{"formula": "In3AsSe3", "sg": "No. 8", "xc": "r2SCAN+rVV10", "B/G": 1.97, "vl [km/s]": 3.23, "transverse speed of sound [km/s]": 1.78, "average elastic wave velocity vm [km/s]": 1.98, "Debye temp. [K]": 192, "κph,min [W/(m·K)]": 0.40}
{"formula": "Zr4C2PS", "sg": "No. 187", "xc": "r2SCAN", "remark": "metallic, and in good metals electrons carry most of the heat", "B/G": 1.41, "vl [km/s]": 7.55, "transverse speed of sound [km/s]": 4.56, "average elastic wave velocity vm [km/s]": 5.04, "Debye temp. [K]": 599, "κph,min [W/(m·K)]": 1.5}
{"formula": "CoRhPt", "sg": "No. 107", "xc": "r2SCAN", "remark": "metallic, and in good metals electrons carry most of the heat", "B/G": 2.16, "vl [km/s]": 5.15, "transverse speed of sound [km/s]": 2.76, "average elastic wave velocity vm [km/s]": 3.08, "Debye temp. [K]": 384, "κph,min [W/(m·K)]": 1.0}
{"formula": "Rb5Co2O4", "sg": "P-1", "xc": "r2SCAN", "B/G": 2.95, "vl [km/s]": 3.19, "transverse speed of sound [km/s]": 1.54, "average elastic wave velocity vm [km/s]": 1.73, "Debye temp. [K]": 181, "κph,min [W/(m·K)]": 0.43}
{"formula": "C22H32N4O4", "sg": "No. 2", "xc": "r2SCAN+rVV10", "B/G": 2.29, "vl [km/s]": 3.88, "transverse speed of sound [km/s]": 2.04, "average elastic wave velocity vm [km/s]": 2.28, "Debye temp. [K]": 335, "κph,min [W/(m·K)]": 1.1}
{"formula": "LaCoGa2", "sg": "No. 65", "xc": "r2SCAN", "remark": "metallic, and in good metals electrons carry most of the heat", "B/G": 1.93, "vl [km/s]": 4.51, "transverse speed of sound [km/s]": 2.49, "average elastic wave velocity vm [km/s]": 2.78, "Debye temp. [K]": 305, "κph,min [W/(m·K)]": 0.72}
{"formula": "BaCa2SbAs", "sg": "P4mm", "xc": "r2SCAN+rVV10", "B/G": 2.93, "vl [km/s]": 3.40, "transverse speed of sound [km/s]": 1.65, "average elastic wave velocity vm [km/s]": 1.85, "Debye temp. [K]": 162, "κph,min [W/(m·K)]": 0.32}
{"formula": "Y3CBi", "sg": "No. 63", "xc": "r2SCAN", "remark": "metallic, and in good metals electrons carry most of the heat", "B/G": 1.66, "vl [km/s]": 4.48, "transverse speed of sound [km/s]": 2.59, "average elastic wave velocity vm [km/s]": 2.88, "Debye temp. [K]": 296, "κph,min [W/(m·K)]": 0.64}